Calculated properties

the aqueous cleavage of the Si-N bond of SiF3-NHSiH3 (a cluster model of silicon nitride) by acetic acid, 3 further explicit waters, etchant at 1 mol/L, associative path by ωB97M-V/SMD//B3LYP-D4 (remark: this method missed its lab check) => Gibbs energy of the fifth transition state relative to the separated reactants (Si-N breaks, 25 °C) 22.1 kJ/mol, Gibbs energy of the product complex relative to the separated reactants (25 °C) -27.5 kJ/mol
aqueous cleavage of the Si-N bond of SiF3-NHSiH3 (a cluster model of silicon nitride) by NH2OH (by its O), 3 further explicit waters, etchant at 1 mol/L, associative path by ωB97M-V/SMD//B3LYP-D4 (remark: this method missed its lab check; in ωB97M-V/SMD it lies below a neighboring minimum, so is no barrier from that side) => Gibbs energy of the fifth transition state relative to the separated reactants (H transfer, 25 °C) -18.6 kJ/mol
rupture of the Si–N bond of SiF3-N(SiH3)2 (a molecular model of silicon nitride) by a water molecule aided by the H2PO4⁻ anion under aqueous conditions, 3 further explicit waters, etchant at 1 mol/L, associative path by r²SCAN-D4/SMD//B3LYP-D4 (remark: this method missed its lab check; in ωB97M-V/SMD it lies below a neighboring minimum, so is no barrier from that side) => Gibbs energy of the fifth transition state relative to the separated reactants (Si-N breaks and H transfer, 25 °C) 1.9 kJ/mol
the aqueous cleavage of the Si-N bond of Si(NH2)2F-NHSiH3 (a cluster model of silicon nitride) by HF, 4 further explicit waters, etchant at 1 mol/L, associative path by ωB97M-V/C-PCM//B3LYP-D4 (remark: this method missed its lab check; a structure keeps a stray imaginary mode; the vibrations don't confirm a saddle) => Gibbs energy of the fifth transition state relative to the separated reactants (H transfer, 25 °C) -12.0 kJ/mol
aqueous-phase Si-N cleavage by HF + H3PO4 in Si(NH2)3-NHSiH3 (SiN cluster model), 3 further explicit waters, etchant at 1 mol/L, its parts already together, associative path by LC-ωPBE-D3(BJ)/SMD//B3LYP-D4 (remark: this method missed its lab check) => Gibbs energy of the fifth transition state relative to the separated reactants (H transfer, 25 °C) -124.0 kJ/mol, Gibbs energy of the fifth intermediate relative to the separated reactants (adduct, 25 °C) -133.8 kJ/mol, Gibbs energy of the sixth transition state relative to the separated reactants (Si-N breaks, 25 °C) -85.0 kJ/mol, Gibbs energy of the product complex relative to the separated reactants (25 °C) -131.2 kJ/mol
aqueous-phase Si–O bond scission in the SiO2 cluster model SiF3-OSiH3 by HO2⁻ without O–O cleavage in the anion, 3 further explicit waters, etchant at 1 mol/L, associative path by LC-ωPBE-D3(BJ)/SMD//B3LYP-D4 (remark: this method missed its lab check; in ωB97M-V/SMD it lies below a neighboring minimum, so is no barrier from that side) => Gibbs energy of the fifth transition state relative to the separated reactants (Si-O breaks, 25 °C) -24.1 kJ/mol
the aqueous cleavage of the Si-N bond of Si(NH2)3-NHSiH3 (a cluster model of silicon nitride) by acid hydrolysis with H3O⁺, 3 further explicit waters, etchant at 1 mol/L, associative path by DLPNO-CCSD(T)/CBS//B3LYP-D4 plus ωB97M-V/SMD solvation (remark: this method missed its lab check; in ωB97M-V/SMD it lies below a neighboring minimum, so is no barrier from that side) => Gibbs energy of the fifth transition state relative to the separated reactants (H transfer, 25 °C) -50.2 kJ/mol
aqueous oxidation of the Si-H bond of Si(NH2)3-H (a cluster model of hydrogen-rich nitride or polysilazane) by H2O2, 3 further explicit waters, etchant at 1 mol/L, multistep oxidation by ωB97M-V/SMD//B3LYP-D4 (remark: this method missed its lab check; probably too high, as this functional overestimates saddles with a long O-O bond) => Gibbs energy of the fifth transition state relative to the separated reactants (H-O forms, Si-H breaks, O-O breaks and H transfer, 25 °C) 30.2 kJ/mol